Calculated properties

Sc2In3N5 (Imm2); TASK; hole eff. mass (directional harmonic avg.) 0.725 m₀
rhombohedral CdAl₄As₄S (R3m); SCAN; hole eff. mass (directional harmonic avg.) 0.316 m₀
monoclinic NaHSe (C2); EV93 (remark: doubtful); hole eff. mass (directional harmonic avg.) 1.594 m₀
tetragonal NaAgCdSiTe₄ (I4̄); TASK (remark: doubtful); hole eff. mass (directional harmonic avg.) 0.591 m₀
hexagonal NaSnAs (sodium tin arsenide) (P6₃mc); r²SCAN+D3(BJ); hole eff. mass (directional harmonic avg.) 0.329 m₀
Hg3SSe2 (C2/c); r²SCAN+rVV10; hole eff. mass (directional harmonic avg.) 0.586 m₀
monoclinic Bi₂As₃P₃S₁₂ (Pm); rVV10 (remark: doubtful: two programs disagree under rVV10); hole eff. mass (directional harmonic avg.) 1.530 m₀
orthorhombic PbGa₂S₂Se₂ (Cccm); r2SCAN; hole eff. mass (directional harmonic avg.) 0.560 m₀